According to PBE0-D3(BJ), gaseous [ZnHEt]2 has a shortest Zn-H distance, centre to ligand of 1.731 angstrom, a longest Zn–H distance from central atom to ligand of 1.761 angstrom, a d(Zn-C), centre to ligand of 1.944 angstrom, a q_IAO of the central Zn of 1.19 e, an atoms-in-molecules (AIM) charge of the central Zn atom of 0.80 e and a M–M distance, where M is the central atom of 2.441 angstrom. At the PBE0-D3(BJ) level, gaseous [ZnH2]2 shows a shortest Zn-H distance, centre to ligand of 1.520 angstrom, a longest Zn–H distance from central atom to ligand of 1.740 angstrom, a q_IAO of the central Zn of 1.13 e, an atoms-in-molecules (AIM) charge of the central Zn atom of 0.77 e and a M–M distance, where M is the central atom of 2.429 angstrom.